{"formula": "reaction Ru(EtCp)2(g) + 5/6 [AlH(CH3)2]3(g) → RuAl(s) + 3/2 AlH2(CH3)(g) + 2 cyclo[C(CHCH3)CHCHCHCH](g) + 7/4 C2H4(g) + 5/2 H2(g)", "xc": "ωB97M(2) with measured sublimation enthalpies and rev-vdW-DF2's formation energy of the solid", "remark": "the same calculation in ωB97M-V missed its lab check", "ΔrH(298 K) [eV]": 6.09}
{"formula": "reaction Ni(CH2CHCH2)Cp(g) + 4 N2H4(g) → Ni(s) + 8 HCN(g) + 9 H2(g)", "xc": "CCSD(T) with measured sublimation enthalpies", "ΔrH(298 K) [eV]": 4.76}
{"formula": "reaction ScCp2Cl(g) + 1/2 Si2H6(g) → ScSi(s) + 2 CpH(g) + HCl(g)", "xc": "ωB97M(2) with measured sublimation enthalpies and rev-vdW-DF2's formation energy of the solid", "remark": "the same calculation in ωB97M-V missed its lab check", "ΔrH(298 K) [eV]": 2.48}
{"formula": "reaction Cu(acac)2(g) + HCHO(g) → Cu(s) + 2 CH3CCH(g) + 2 CH2CO(g) + CO(g) + 2 H2O(g)", "case": "acac: acetylacetonate", "xc": "ωB97M-V with measured sublimation enthalpies", "remark": "this method missed its lab check", "ΔrH(298 K) [eV]": 5.11}
{"formula": "reaction Ru(hfac)2(CO)2(g) + 5/3 O3(g) → Ru(s) + 2 CF3CHO(g) + 3 CF2O(g) + CO2(g) + 4 CO(g)", "case": "hfac: hexafluoroacetylacetonate", "xc": "ωB97M(2) with measured sublimation enthalpies", "remark": "the same calculation in ωB97M-V missed its lab check", "ΔrH(298 K) [eV]": -9.38}
{"formula": "W deposition via WCl5(g) + 5/6 B2H6(g) → W(s) + 5/3 BCl3(g) + 5/2 H2(g)", "xc": "ωB97M-V with measured sublimation enthalpies", "remark": "this method missed its lab check", "ΔrH(298 K) [eV]": -2.65}
{"formula": "reaction MoO2(acac)2(g) + 4/3 BH3(g) → Mo(s) + 4/3 BH2OC(CH3)(CHC(CH3)(O))(g) + 10/3 CO(g) + 3 H2(g)", "case": "acac: acetylacetonate", "xc": "ωB97M-V with measured sublimation enthalpies", "remark": "this method missed its lab check", "ΔrH(298 K) [eV]": 0.71}
{"formula": "reaction Ir(hfac)(CO)2(g) + (CH3)2NNH2(g) → Ir(s) + 2 CF3CHO(g) + CH3NCH2(g) + HCN(g) + 2 CO(g) + 1/2 H2(g)", "case": "hfac: hexafluoroacetylacetonate", "xc": "ωB97M(2) with measured sublimation enthalpies", "remark": "the same calculation in ωB97M-V missed its lab check", "ΔrH(298 K) [eV]": 3.22}